Computed values

[DFT-r2SCAN] hexagonal Y₃BN₃F₃ (space group P6₃/m): net spin moment = 0.00 μB per atom
[DFT-PBEsol] tetragonal BaPt₂P₂ (space group I4/mmm): net spin moment = 0.00 μB per atom
[DFT-r2SCAN] tetragonal Sc₄Pb₂C (space group I4/mmm): net spin moment = 0.00 μB per atom
[DFT-r2SCAN] CsAu3Zn4 (space group P4/mmm): net spin moment = 0.00 μB per atom
[DFT-r2SCAN] tetragonal ScZr₅Sn₂ (space group I4/mmm): net spin moment = 0.00 μB per atom
[DFT (LDA)] tetragonal CuScOSe (space group P4/nmm): net spin moment = 0.00 μB per atom
[DFT-r2SCAN] orthorhombic GdNiB₄ (space group Cmmm) (remark: the magnetic order is undecided): net spin moment = 0.00 μB per atom
[r²SCAN+rVV10] triclinic Hg₂InSe₃Br (space group P1): net spin moment = 0.00 μB per atom
[DFT-r2SCAN] tetragonal Mg₂IrH₂ (space group I4/mmm): net spin moment = 0.00 μB per atom
[DFT-r2SCAN] hexagonal Y₃NiIn₃Ga₂ (space group P-62m): net spin moment = 0.00 μB per atom
[DFT-r2SCAN] Mg2TlGa (space group Fm-3m): net spin moment = 0.00 μB per atom
[DFT-r2SCAN] tetragonal BaAcNi₃As₃O (space group P4/nmm): net spin moment = 0.00 μB per atom
[r²SCAN+rVV10] NaSn2F5 (space group P-1): net spin moment = 0.00 μB per atom
[DFT-r2SCAN] double perovskite Sr₂CrWO₆: net spin moment = 0.20 μB per atom
[DFT-r2SCAN] KTiF5 (space group C2/c): net spin moment = 0.00 μB per atom
[PBE0] LiTaSiO5 (space group Cc): net spin moment = 0.00 μB per atom
[r²SCAN+rVV10] trigonal TlPb₂Se₂F (space group P3m1): net spin moment = 0.00 μB per atom
[DFT-PBEsol] trigonal Be₂Br₃F (space group P-31m): net spin moment = 0.00 μB per atom
[r²SCAN+D4] monoclinic Ge₄Te₃I₂ (space group Cm): net spin moment = 0.00 μB per atom
[DFT-r2SCAN] tetragonal Ga₃B₅P₆O₂₄(PO₄)₂ (space group P-4): net spin moment = 0.00 μB per atom
[r²SCAN+rVV10] monoclinic SnWO₄ (tin tungstate) (space group C2/c): net spin moment = 0.00 μB per atom
[DFT-r2SCAN] rhombohedral ZrTaC₂ (space group R-3m): net spin moment = 0.00 μB per atom
[r²SCAN+rVV10] Bi3O2S2Cl (space group P4/nmm): net spin moment = 0.00 μB per atom
[r²SCAN+U] cavoite (CaV₃O₇): net spin moment = 0.00 μB per atom
[r²SCAN+rVV10] tetragonal K₂InAlTe₄ (space group I-42m): net spin moment = 0.00 μB per atom
[DFT-r2SCAN] CaY2GeCl4 (space group P-3m1): net spin moment = 0.00 μB per atom
[DFT-r2SCAN] Zn2Pt3O8 (space group P63mc): net spin moment = 0.00 μB per atom
[DFT-r2SCAN] hexagonal Dy₂Cu₂As (space group P6₃/mmc) (remark: 4f moments left out): net spin moment = 0.00 μB per atom
[DFT-r2SCAN] orthorhombic BeB₂C₂ (space group Pmmn): net spin moment = 0.00 μB per atom
[r²SCAN+rVV10] orthorhombic ThSeS (space group Pnma): net spin moment = 0.00 μB per atom
[vdW-DF-cx] orthorhombic Tl₂SbF₅ (space group Fmm2): net spin moment = 0.00 μB per atom
[r²SCAN+rVV10] beta-BaZn2As2 (space group I4/mmm): net spin moment = 0.00 μB per atom